DFT results

Compound  Space group  System  Functional  Result
Pt3Cu2Ge  Cmmm  -  DFT-HSE06  density of states within about 0.2 eV of the Fermi level 0.243 states/eV per atom; shear modulus (Hill average) 62.22 GPa; Young's modulus (Hill average) 169.2 GPa; Poisson's ratio (Hill average) 0.359; longitudinal speed of sound in a polycrystal 4.264 km/s; transverse speed of sound in a polycrystal 1.998 km/s
AlCu  P6/mmm, hexagonal  uniaxially strained by +2.4% along [1-100], zero transverse strain  DFT (LDA)  density of states within about 0.2 eV of the Fermi level 0.299 states/eV per atom; uniaxial stress, positive in tension 5.269 GPa
AlCuIr<sub>2</sub>  P4/mmm, tetragonal  -  DFT-HSE06  density of states within about 0.2 eV of the Fermi level 0.678 states/eV per atom; mean Fermi velocity 4.091 10⁵ m/s
gamma titanium aluminide  -  -  HSE12+SOC  density of states within about 0.2 eV of the Fermi level 0.483 states/eV per atom; mean Fermi velocity 6.074 10⁵ m/s